* defect chalcopyrite HgGa2S4 in I-4, (100) surface, ending in half a plane of S over half a plane of S and HgGa2: r2SCAN position of filled surface states above the valence band edge 0.55 eV, scalar surface stress ½ Tr f (positive if tensile) -0.2 N/m
* (10-10)-oriented Fe2O9Se3 surface in P63/m, hexagonal, O-terminated, with Se and 2 O beneath: r2SCAN+U position of filled surface states above the valence band edge 0.71 eV, scalar surface stress ½ Tr f (positive if tensile) -0.4 N/m
* (10-10)-oriented SZn surface in P63mc, hexagonal, Zn5S5-terminated, with Zn6S6 beneath: r2SCAN position of filled surface states above the valence band edge 1.85 eV, scalar surface stress ½ Tr f (positive if tensile) -0.1 N/m
* (001)-oriented CaF5Fe surface in P21/c, monoclinic, terminated by half a layer of F, with F, Fe, F, F, F, 2 Ca, F, F, F, Fe, F, 2 F and F beneath: r2SCAN+U position of filled surface states above the valence band edge 0.34 eV, depth of empty surface states below the conduction band minimum 0.10 eV, scalar surface stress ½ Tr f (positive if tensile) 0.4 N/m